Simulation summary

compound; symmetry; functional; remark; result
tetragonal LuCoC (lutetium cobalt carbide); No. 131; PBEsol; the magnetic order is undecided; "maximum local magnetic moment 0.39 μB; spontaneous magnetization 0.00 T; absolute DOS spin polarization at EF 0.00 %; energetic preference for ferromagnetism over the lowest-lying alternative ordering -3 meV per magnetic atom"
trigonal ZrGaSc₂CaN₅; No. 156; r2SCAN; -; volume 12.2 Å3/atom